Simulation summary

r2SCAN meta-GGA run on P_Si at the a-Ti0.50(Si,Ge)0.50/Si0.5Ge0.5 contact (sample 1, plane 1, site 3, neighbors: 1 Ti, 1 Ge, 2 Si) finished: volume increase due to the dopant = -0.751 Å³, residual energy following removal of the dopant impurity = 0.0013 eV, magnitude of the residual volume change ΔV_res after dopant removal = 0.25 Å³